DFT results

When the reaction 1/2 [RhCl(CO)2]2(g) + 1/4 N2H4(g) → Rh(s) + 2 CO(g) + 1/4 N2(g) + HCl(g) is calculated with rev-vdW-DF2 (remark: this method missed its lab check, putting depositions too far uphill), the free energy of reaction, ΔG_r, at 200 °C and a partial pressure of 1 bar for each gas is -0.27 eV and the free energy of reaction, ΔG_r, at 300 °C and a partial pressure of 1 bar for each gas is -0.62 eV.

When the reaction Mo(PF3)6(g) + 12 (CH3)3CNH2(g) → Mo(s) + 12 CH3C(CH2)CH3(g) + 6 N2(g) + 6 PH3(g) + 18 HF(g) is calculated with optB88-vdW//rev-vdW-DF2 (remark: this method missed its lab check, putting depositions too far uphill), the free energy of reaction, ΔG_r, at 300 °C and a partial pressure of 1 bar for each gas is 0.05 eV.

When MoSi2(s) formation via Mo(PF3)6(g) + 2 SiH4(g) → MoSi2(s) + 6 PF3(g) + 4 H2(g) is calculated with rev-vdW-DF2 (remark: this method missed its lab check, putting depositions too far uphill), the free energy of reaction, ΔG_r, at 200 °C and a partial pressure of 1 bar for each gas is -4.20 eV, the free energy of reaction, ΔG_r, at 300 °C and a partial pressure of 1 bar for each gas is -5.22 eV and the free energy of reaction, ΔG_r, at 400 °C and a partial pressure of 1 bar for each gas is -6.23 eV.